## CsKWBr6 (F-43m, No. 216)
DFT (PBEsol) results
softest optical mode frequency at q = 0 (negative if unstable): 27.10 cm⁻¹

## rhenium hexafluoride (R-3, No. 148), P = 1 GPa
rVV10 results
magnetic moment: 0.14 Bohr magnetons per atom

## Sc2Ir3PdSi4 (P-4m2, No. 115)
r2SCAN meta-GGA results
softest optical mode frequency at q = 0 (negative if unstable): 58.61 cm⁻¹

## C4H10N2O4 (P212121, No. 19), -1.5% (001) biaxial strain, out-of-plane dimension fixed
r2SCAN+D3(BJ)-ATM results
m_e*: 3.17 mₑ

## WNiGa (Cmmm, No. 65)
SG4 results
atomic volume: 13.4 Å³/atom

## In5P2Bi2Sb (C2, No. 5), +1.5% (001) biaxial strain, out-of-plane dimension fixed
r2SCAN meta-GGA results
E_strained − E_unstrained: 4.698 meV per atom
⟨σ_∥⟩ (tension positive): 1.506 GPa

## Pt2Pd5 (C2/m, No. 12), -1% (001) biaxial strain
r2SCAN meta-GGA results
unit-cell edge length a: 8.675 Å
b: 3.882 Å
cell parameter along the c axis: 6.281 Å
mass density: 14.63 g/cm3
mean NN distance: 2.737 Å
shortest bond length from Pd to its first coordination sphere: 2.736 Å

## CrCu2ZnN (P4/mmm, No. 123)
DFT-LDA results
DOS near E_F (about ±0.2 eV): 0.516 states/eV per atom
spin polarization near the Fermi level: 23.86 %
maximum local spin moment: 1.303 μ_B

## LaAlP2O6 (R-3m, No. 166)
G0W0+BSE results
remark: doubtful
binding energy of the first direct exciton: 1.288 eV
first bright exciton energy E_X: 4.555 eV
refractive index at 589 nm including excitonic effects: 2.051

## Nb4Mo2Co7 (R3m, No. 160), +3.6% (0001) biaxial strain, out-of-plane dimension fixed
DFT (PBEsol) results
DOS near E_F (about ±0.4 eV): 1.307 states/eV per atom
spin polarization near the Fermi level: -8.41 %
maximum local spin moment: 1.307 μ_B
⟨σ_∥⟩ (tension positive): 17.31 GPa

## CuInSi2O6 (R3, No. 146), -0.5% (0001) biaxial strain
GW (G0W0@r2SCAN) results
theoretical VBM–CBM gap: 2.15 eV

## MgGeTeO6 (P312)
HSE06 hybrid DFT results
mass density: 5.487 g/cm3
mean NN distance: 1.925 Å
unit-cell edge length a: 4.956 Å
cell parameter along the c axis: 4.560 Å
average distance from the Mg site to its 6 nearest neighbors: 2.164 Å

## LiNaAl2Se4 (Pmm2, No. 25)
PET-OMAD-S (machine-learned potential) results
total-energy difference E − E(ordered I-42m): -1.420 meV per atom

## vanadium diselenide (P63mc, No. 186)
MACE-MPA-0 (machine-learned potential) results
remark: doubtful: it includes the strain energy of another functional's geometry
heat of formation: -0.69 eV atom⁻¹

## Zr6RuSi2 (P-62m, No. 189)
SevenNet-l3i5 (machine-learned potential) results
remark: without LO-TO splitting
highest optical phonon frequency at Γ: 307 cm⁻¹

## Pb2V3O8 (C2/m)
HSE06 hybrid DFT results
magnetic moment: 0.23 Bohr magnetons per atom

## Hg5SSeTe3 (R3m, No. 160), +0.8% (0001) biaxial strain
DFT (PBEsol) results
E_strained − E_unstrained: 0.939 meV per atom
⟨σ_∥⟩ (tension positive): 0.608 GPa

## Ta2AuAl (I4/mmm, No. 139)
rSCAN results
theoretical VBM–CBM gap: 0.00 eV

## θ-tantalum mononitride, -2.4% (10-10) biaxial strain
r2SCAN meta-GGA results
DOS near E_F (about ±0.2 eV): 0.018 states/eV per atom
E_strained − E_unstrained: 33.96 meV per atom
⟨σ_∥⟩ (tension positive): -21.99 GPa

## In2CuMnS4 (Amm2, No. 38)
MACE-MPA-0 (machine-learned potential) results
bulk elastic modulus: 51 GPa

## A15 Ti3Pt, sheared by +2.25% between the [110] and [001] axes
optB88-vdW results
theoretical VBM–CBM gap: 0.00 eV
observed: unstrained Ti3Pt (A15, Pm-3n): band gap = 0 eV (a metal, no gap)

## Fe6Pt5Ni (Immm, No. 71)
SevenNet-0 (machine-learned potential) results
bulk elastic modulus: 131 GPa

## Ni3AgCuGa3 (Pmm2, No. 25)
r2SCAN meta-GGA results
atomic volume: 13.0 Å³/atom

## FeMnPt3Ni (P4mm), at 2 GPa
r2SCAN meta-GGA results
remark: not the ground state
atomic volume: 13.9 Å³/atom